DFT results

[MGGAC] MgSnP (R-3m), (0001) face, 9.1 Å thick: electron affinity χ = 2.66 eV
[HSE06] InMnGaF6 (P312), (11-20) face, 10.9 Å thick: electron affinity χ = 2.42 eV
[LDA] Tl5InS4 (C2/m), two-dimensional (2D) nanosheet, layer number N = 1: electron affinity χ = 4.22 eV
[HSE06] Zn5S4Te (I-4), (100) surface, 17.4 Å film: electron affinity χ = 3.75 eV
[r2SCAN] KInS (Cmcm), (001) face, 6.0 Å thick: electron affinity χ = 2.21 eV
[HSE06] Cd2GeSe4 (I-42m), (101) face, 5.2 Å thick: electron affinity χ = 3.57 eV
[HSE12s] AlSiP3 (Pnma), (001) face, 12.1 Å thick: electron affinity χ = 4.56 eV
[HSE06] lanthanum titanium trioxide (C2/m), (001) face, 11.7 Å thick: electron affinity χ = 2.50 eV
[sX-LDA] HfS2Br2, Te atom occupying a S lattice site (site 2 of 2) in a sheet, site fraction 1/12: electron affinity χ = 4.54 eV
[HSE06] Nb3TeCl7, neutral Cl-site vacancy (site 3 of 3) in a sheet, periodic cell with 33 atoms (remark: doubtful): electron affinity χ = 4.50 eV
[SCAN+rVV10] ZnB2C8N8 (P-3m1), sheet, 1 layer: electron affinity χ = 4.38 eV
[mBEEF] NaBaHgBi (F-43m), (110) surface, 14.1 Å film: electron affinity χ = 3.02 eV